DFT (PBEsol) run on grain-boundary Cl in fcc Cu, S11 (332)[1-10] symmetric tilt boundary, 1 solute atom per 1.20 nm² (remark: the same calculation in r2SCAN missed its lab check) finished: segregation energy at the most stable site, relative to a substitutional site in bulk Cu (negative = favorable segregation) = -0.84 eV